Computed values

- CoCu₂O₃ in Cmmm: DFT (PBEsol) (remark: not the ground state) crystallographic density D_x 6.644 g/cm³, mean nearest-neighbour (NN) spacing 1.934 Å, unit-cell edge length a 3.915 Å, unit-cell edge length b 10.83 Å, c-axis length 2.758 Å, average nearest-neighbor distance at the 8-coordinate Co site 2.251 Å